Simulation summary

At the r²SCAN level, La2O6W (space group P2_1/c) shows a bulk modulus B0 of 68 GPa.

According to r²SCAN, In3Pt (space group Pnma) has a Fermi-level density of states of 0.28 per eV per atom.

At the r²SCAN level, Ca2Pt8Si (space group Amm2) shows a 450 nm reflectance of 57 %, a 550 nm reflectance of 61 %, a 633 nm reflectance of 63 % and a 650 nm reflectance of 63 %.

At the r²SCAN level, Cs2K3O6Pu (space group C2/m) shows an absolute local spin moment on Pu including SOC of 1.10 μ_B and a total spin moment (SOC included) of 0.96 μB per formula unit.

At the r²SCAN level, Sc6FeGe2 (space group P-62m) shows an average Bader volume per Sc atom of 13.3 Å3, an average Bader volume per Fe atom of 35.9 Å3 and an average Bader volume per Ge atom of 33.7 Å3.

At the r²SCAN+U level, CaYFe2O6 (space group Pmn21) shows an electron effective mass along a of 0.55 mₑ, an electron effective mass along the b axis of 1.2 mₑ and an electron effective mass along [001] of 1.4 mₑ.

According to r²SCAN, BaO7S2 (space group P-1) has a bulk modulus divided by modulus of rigidity of 2.55, a longitudinal sound velocity of 3.05 km/s, a speed of sound (transverse waves) of 1.55 km/s, an average elastic wave velocity vm of 1.73 km/s, a θ_Debye of 193 K and a κph,min of 0.48 W/(m K).

At the r²SCAN level, Au4MnPd4 (space group I4/mmm) shows a ρλ along the worst axis of 12.3 ×10⁻¹⁶ Ω m² and a current spin polarisation P of 15 %.

According to r²SCAN+rVV10, AlHSe (space group Pnnm) has a volume per atom of 18.8 A^3/atom.

According to r²SCAN+U, CuO3Rh (space group Cmmm) has a copper 3d density of states at the Fermi energy per eV per copper atom of 0.089, a rhodium 4d density of states at the Fermi energy per eV per rhodium atom of 1.28 and an oxygen 2p density of states at the Fermi energy per eV per oxygen atom of 0.35.

At the r²SCAN level, Ca3InP3 (space group Pnma) shows an energy spacing of the two uppermost valence bands of 0.00 eV.

At the r²SCAN + spin-orbit coupling level, CsNbO6W (space group Imma) shows a spin-orbit-induced spin splitting in the valence band of 0.00 meV, a spin-splitting parameter α of the valence band of 0.00 eV Å, a conduction band spin-splitting energy of 0.00 meV and a spin-splitting parameter α of the conduction band of 0.00 eV Å.

According to r²SCAN, BCu3Ni3Zn2 (space group P-62m) has an absorption cross section per unit volume of a small sphere in water from 400 to 700 nm of 16 μm²/μm³ and an absorption cross section per unit volume of a small sphere in water from 700 to 1350 nm of 6.8 μm²/μm³.

At the r²SCAN level, CaGaO5Te (space group C2/c) shows an imaginary dielectric function ε2 (interband only) at 0.5 eV of 6.3, an imaginary dielectric function ε2 (interband only) at 0.75 eV of 1.4, an imaginary dielectric function ε2 (interband only) at 1 eV of 0.60, an imaginary dielectric function ε2 (interband only) at 1.25 eV of 0.41, an imaginary dielectric function ε2 (interband only) at 1.5 eV of 0.17 and an imaginary dielectric function ε2 (interband only) at 2 eV of 0.01.

At the r²SCAN+U+rVV10 level, Br8Na3NiTl3 (space group R-3m) shows a calculated Eg of 2.12 eV.

According to HSE, L12-ordered NiPt3 has a calculated Eg of 0.00 eV.